DFT results

r2SCAN+rVV10 run on tetragonal ZnF2(110) grown on rhombohedral MgCN2(01-12) finished: interface separation energy = 0.92 J/m2, closest atomic contact across the interface = 1.90 angstrom, potential step due to the interface dipole = 1.30 eV
r2SCAN+rVV10 run on hexagonal La(0001) grown on tetragonal NbP(103) finished: interface separation energy = 2.95 J/m2, closest atomic contact across the interface = 2.81 angstrom, ΔΦ (film relative to the substrate) = -1.62 eV
r2SCAN+rVV10 run on orthorhombic InS(100) grown on tetragonal TmOI(001) finished: interface separation energy = 0.12 J/m2, closest atomic contact across the interface = 3.69 angstrom, potential step due to the interface dipole = 0.03 eV
r2SCAN+rVV10 run on fcc Co(100) grown on monoclinic ZnAs2(100) (remark: this method failed a lab check: work of separation) finished: interface separation energy = 1.84 J/m2
r2SCAN+rVV10 run on marcasite-type CuSe2(101) grown on tetragonal InGaSb2(001) [zincblende (100)] (remark: this method failed a lab check: work of separation) finished: interface separation energy = 0.73 J/m2
r2SCAN+rVV10 run on R-3 CaMgC2O6(10-14) on P2/c MgWO4(110) finished: interface separation energy = 1.14 J/m2, closest atomic contact across the interface = 2.05 angstrom, potential step due to the interface dipole = -0.47 eV
r2SCAN+rVV10 run on Fm-3m K2PtCl6(111) on P-3m1 La2O3(0001) finished: interface separation energy = 0.56 J/m2, closest atomic contact across the interface = 2.57 angstrom, potential step due to the interface dipole = -0.39 eV
r2SCAN+rVV10 run on tetragonal Nb5Te4(100) grown on tetragonal InGaSb2(112) [zincblende (110)] (remark: this method failed a lab check: work of separation) finished: interface separation energy = 0.35 J/m2